DFT results

With r2SCAN+rVV10, we obtain for initially clean NiAl(110) after adsorption of 13.0 Cl atoms per nm² (0.92 nm² cell) (remark: a rebuilt layer, which a real surface needn't reach) a mean Bader charge before the modification, lifted surface Al bonded to 4 Cl of the added atoms of 1.51 e and a Bader charge after modification (mean), lifted surface Al bonded to 4 added Cl of 2.46 e.
Calculations on fluorinated α-Al2O3(0001), with 15.3 bridging F per nm², after adsorbing 4.4 HF per nm² (1.37 nm² cell) with r2SCAN+rVV10 (remark: a rebuilt layer, which a real surface needn't reach) yield a mean Bader charge before the modification, lifted surface Al bonded to 3 F of the added atoms of 2.62 e, a Bader charge after modification (mean), lifted surface Al bonded to 3 added F of 2.65 e, a mean length of the intact back bonds to F before the modification (lifted surface Al bonded to 3 F of the added atoms) of 1.757 Å and a mean length of the intact back bonds to F after the modification (lifted surface Al bonded to 3 F of the added atoms) of 1.830 Å.